We ran DFT-PBE on orthorhombic MoRuN$_2$ in Cmc2$_1$ (-1% (001) biaxial strain) and found that its lattice constant a is 5.632 Å, its lattice constant b is 9.658 Å, its lattice constant c is 5.854 Å, its density is 9.389 g/cm³, its mean distance to the nearest neighbour is 2.053 Å and its shortest distance from Mo to its first shell of neighbours is 2.059 Å.
When monoclinic ordered Ta$_{0.5}$Nb$_{0.5}$W in C2/m (C2/m atomic arrangement with 67% mixed pairs) is calculated with PET-MAD-S 1.6 (machine-learned potential), the bulk modulus is 180 GPa.
We ran DFT-PBE on monoclinic HfTaC$_2$ in C2/m (C2/m atomic arrangement) and found that its energy of formation is -0.8 eV/atom.
When rhombohedral InB$_3$As$_4$ in R3m (under an applied pressure of 3 GPa) is calculated with DFT-PBE, the lattice constant a is 3.315 Å, the lattice constant c is 41.97 Å, the density is 5.576 g/cm³, the mean distance to the nearest neighbour is 2.142 Å and the mean distance from the As site to its first shell of neighbours is 2.050 Å.
When orthorhombic CaS$_3$ in Pmm2 is calculated with SevenNet-0 (machine-learned potential), the volume is 21 Å³/atom.
When orthorhombic TiNbSi$_4$ in F222 (-3.6% (010) biaxial strain) is calculated with PET-OMat-S (machine-learned potential), the volume is 14 Å³/atom.
We ran DFT-PBEsol on tetragonal BaCaTi$_2$O$_6$ in P4/mmm (at the lattice parameters of BaSrTi$_2$O$_6$) and found that its mean distance to the nearest neighbour is 2.113 Å and its mean distance from the Ca site to its 12 nearest neighbours is 2.736 Å.
When rhombohedral Ru$_3$Co$_2$Ga$_5$ in R$\bar{3}$m (-1.5% (0001) biaxial strain) is calculated with DFT-PBE, the volume is 13 Å³/atom.